Computed values

InP (F-43m), ordered alloy with C on 1 of 8 P sites, neutral In8P7C cell of symmetry F-43m, in tension along [111], other stresses relaxed
functional: r2SCAN meta-GGA
min. In-P distance at max. stress (neighbors defined at zero strain): 2.56 angstrom
length of the longest original In–P bond at the stress maximum: 3.04 angstrom
min. In-C distance at max. stress (neighbors defined at zero strain): 2.25 angstrom
length of the longest original In–C bond at the stress maximum: 2.41 angstrom